Computed values

Ni2AsCl in P4mm / LDA / density of states within about 0.2 eV of the Fermi energy 0.801 states/eV per atom / average electron speed at the Fermi level 2.465 10⁵ m/s
SnRuSr2O6 in P4/mbm / PBE / net magnetization 0.2 μB/atom
Al3GaB2As6 in Cm, (001)-plane biaxial strain: -1% / revPBE / conduction-band effective mass 0.22 m_e
ScInN2 in Pmmm / r2SCAN (remark: doubtful) / conduction-band effective mass 0.38 m_e